First-principles data

According to PBEsol, Co_Hf× in HfCo4Al3 intermetallic [P4/mmm, #123] (32 atoms per supercell, pure elements as reference) has a formation energy E_f of 1.85 eV.
According to HSE06, V_F× (site 3 of 3) in strontium copper nickel fluoride SrCuNiF6 [C2, #5] (27 atoms per supercell, pure elements as reference) (remark: doubtful: it includes the strain energy of another functional's geometry) has a formation energy E_f of 5.05 eV.
According to PBEsol, a neutral N vacancy (next to 1 Ca, 3 Y and 2 Zr) in CaY3Zr2N6 [C2/m] (36-atom cell, from the pure elements) has a formation energy E_f of 3.77 eV.
At the HSE06 level, V_Se× (site 4 of 4) in zinc selenide ZnSe [R3m, #160] (32-atom host supercell, Se-rich regime) (remark: doubtful: it includes the strain energy of another functional's geometry) shows a formation energy E_f of 3.77 eV.
According to r2SCAN, Al_Ti× (15-fold site) in titanium aluminum oxide Ti3AlO [Cmcm, #63] (30 atoms per supercell, pure elements as reference) has a formation energy E_f of 1.19 eV.
According to MACE-MPA-0 (machine-learned potential), a neutral Si interstitial in ZrPt2Si2 [P4/nmm] (40-atom cell, from the pure elements) has a formation energy E_f of 2.74 eV.
At the PET-MAD-S 1.6 (machine-learned potential) level, V_Al× (site 2 of 2) in CaAg6Al6 intermetallic [C2/m, #12] (26 atoms per supercell, pure elements as reference) shows a formation energy E_f of 0.62 eV.
At the PET-MAD-S 1.6 (machine-learned potential) level, a neutral Be-on-Zn antisite (site 1 of 4) in Be2Zn4SSe5 [P3m1] (48-atom cell, from the pure elements) shows a formation energy E_f of -0.18 eV.
At the r²SCAN+rVV10+SOC level, V_La× in magnesium lanthanum copper silicide MgLaCu2Si2 [C2/m, #12] (24 atoms per supercell, pure elements as reference) (remark: doubtful: it includes the strain energy of another functional's geometry) shows a formation energy E_f of 4.96 eV.
At the r2SCAN level, V_Ca× in CaSeO4 [I4_1/a, #88] (24 atoms per supercell, pure elements as reference) shows a formation energy E_f of 12.11 eV.
According to PBEsol, a neutral Ag vacancy in Rb2AgAuH6 [I4/mmm] (40-atom cell, from the pure elements) has a formation energy E_f of 1.30 eV.
At the optB88-vdW level, Se_i× in ordered GeS0.25Se0.75 [Pm, #6] (32 atoms per supercell, pure elements as reference) (remark: doubtful: it includes the strain energy of another functional's geometry) shows a formation energy E_f of 1.55 eV.